We ran r2SCAN shifted to the HSE06 gap on potassium samarium iridium oxide (K2Sm2IrO7) (R-3c, rhombohedral) and found that its refractive index in the long-wavelength limit is 2.27, its high-frequency dielectric constant is 5.16, its RI at 589 nm is 3.03, its optical birefringence (λ → ∞) is 0.093, its birefringence at a wavelength of 589 nm is 0.150 and its photon energy hν at the 1 per micron onset of direct absorption is 2.06 eV.